First-principles data

Crystal, Space group, System, Functional, Remark, Result
NaLa2FeO6, #148, "+2% equibiaxial strain in (11-20), other strain components zero", DFT-PBEsol, doubtful, electron effective mass 1.49 mₑ
PbRu2ZrO6, #123, -, DFT (LDA), -, magnetization M 0.00 μ_B/atom
PbSiP2, #160, -1.6% biaxial strain parallel to (0001), optB88-vdW, -, E(ε) − E(0) 5.289 meV/atom; half-trace of the in-plane stress tensor (compression negative) -2.005 GPa
TiWCo6, #123, +1.5% biaxial strain parallel to (001), PET-OMat-S (machine-learned potential), -, E(ε) − E(0) 4.663 meV/atom; half-trace of the in-plane stress tensor (compression negative) 4.244 GPa
LaNiLi, P-62m, -3.6% uniaxial strain along [0001], PET-MAD-S 1.6 (machine-learned potential), -, atomic volume 20.0 Å³ per atom
NbAs, #109, -2.4% biaxial strain parallel to (001), DFT-PBE, -, half-trace of the in-plane stress tensor (compression negative) -7.342 GPa
GeC, #194, -, GFN1-xTB (tight binding), doubtful: it relaxed to a cell whose proportions differ from the given one's by over 8%, calculated bandgap energy 1.80 eV
Mg3ZnO4, #12, -, PET-OMAD-S+D3(BJ) (machine-learned potential), -, atomic volume 9.2 Å³ per atom